{"formula": "CsFeRuAs₂", "sg": "P4/nmm", "xc": "PBE", "mass per unit volume [g/cm^3]": 6.01, "ΔE vs. competing phases [meV per atom]": 4, "atomization energy per atom [eV/atom]": 4.00, "density of states at the Fermi energy [per eV per atom]": 0.72}
{"formula": "PbCdF₆", "sg": "R3̄", "xc": "r²SCAN", "mass per unit volume [g/cm^3]": 5.77, "ΔE vs. competing phases [meV per atom]": -21, "atomization energy per atom [eV/atom]": 3.39}
{"formula": "Rb₃As₇", "sg": "P2₁", "xc": "r²SCAN+rVV10", "mass per unit volume [g/cm^3]": 3.91, "atomization energy per atom [eV/atom]": 2.82}
{"formula": "PtPb₂", "sg": "Pnnm", "xc": "r²SCAN", "mass per unit volume [g/cm^3]": 12.77, "ΔE vs. competing phases [meV per atom]": 13, "atomization energy per atom [eV/atom]": 3.99, "density of states at the Fermi energy [per eV per atom]": 0.54}
{"formula": "ScNiSi", "sg": "P6̄2m", "xc": "r²SCAN", "mass per unit volume [g/cm^3]": 4.99, "ΔE vs. competing phases [meV per atom]": 66, "atomization energy per atom [eV/atom]": 5.29, "density of states at the Fermi energy [per eV per atom]": 0.47}
{"formula": "LiGaSi₂O₆", "sg": "Ibam", "xc": "r²SCAN", "mass per unit volume [g/cm^3]": 2.88, "atomization energy per atom [eV/atom]": 5.78}
{"formula": "Rb₂CuGaBr₆", "sg": "I4/m", "xc": "r²SCAN+rVV10", "mass per unit volume [g/cm^3]": 4.65, "ΔE vs. competing phases [meV per atom]": 72, "atomization energy per atom [eV/atom]": 2.99}
{"formula": "Cs₃Sb₂Br₉ (caesium antimony bromide)", "sg": "P3̄m1", "xc": "r²SCAN+rVV10", "mass per unit volume [g/cm^3]": 4.40, "ΔE vs. competing phases [meV per atom]": -34, "atomization energy per atom [eV/atom]": 2.87}